compound, symmetry, system, method, result
TiOBr, Pmmn, at 300 K, r²SCAN+U+rVV10, κ-weighted median phonon group velocity for transport along the most conductive direction 2.8 km s⁻¹; median lifetime of heat-carrying phonons along the direction of highest thermal conductivity 5.8 ps
CuGa(SO4)2, "C2/m, #12", -, r2SCAN meta-GGA, highest longitudinal-optic (LO) polar mode frequency 1271 cm^-1
ZnNi2F6, "P4_2/mnm, #136", at 600 K, r²SCAN+U, lattice thermal conductivity (k_L) 5.1 W/(m·K); lattice thermal conductivity without isotope scattering 5.1 W/(m·K); lattice thermal conductivity at a grain size of 100 nm 4.3 W/(m·K); phonon thermal diffusivity 1.5 mm²/s; isochoric volumetric heat capacity 3.51 MJ/(m³ K); specific-heat-weighted anharmonic phonon linewidth in percent of frequency 4.4
CuHgInTe3, "Cm, #8", -, HSE06 + SOC, Seebeck coefficient along the maximum-conductivity direction at zero doping and T = 300 K -465 uV/K; Seebeck coefficient along the maximum-conductivity direction at zero doping and T = 600 K -234 uV/K; Seebeck coefficient along the maximum-conductivity direction at zero doping and T = 900 K -163 uV/K; intrinsic Seebeck coefficient along the second most conductive axis at room temperature -341 uV/K; intrinsic Seebeck coefficient along the second most conductive axis at 600 K -176 uV/K; intrinsic Seebeck coefficient along the second most conductive axis at 900 K -116 uV/K
TiS, P-6m2, -, r2SCAN meta-GGA, "√⟨u_c²⟩ of Ti at 298 K 0.054 angstrom; u_rms,⊥c(Ti, 298 K) 0.059 angstrom; √⟨u_c²⟩ of S at 298 K 0.060 angstrom; u_rms,⊥c(S, 298 K) 0.061 angstrom"
Mg3ZnO4, "P-43m, #215", -, r2SCAN meta-GGA, isochoric specific heat capacity (298 K) 0.729 J/g·K
YAg3Te3, "R-3, #148", holes, r²SCAN + SOC, maximum PF/τ at room temperature 6.4 ×10¹⁰ W/(m K² s); maximum PF/τ at 600 K 19 ×10¹⁰ W/(m K² s); maximum PF/τ at 900 K 32 ×10¹⁰ W/(m K² s)
BaSe2, C2/c, electrons, HSE06 + SOC, Seebeck coefficient α for a doping density of 1e+18/cm³ at 600 K -705 uV/K; Seebeck coefficient α for a doping density of 1e+19/cm³ at 600 K -507 uV/K; Seebeck coefficient α for a doping density of 1e+20/cm³ at 600 K -311 uV/K; Seebeck coefficient α for a doping density of 1e+21/cm³ at 600 K -112 uV/K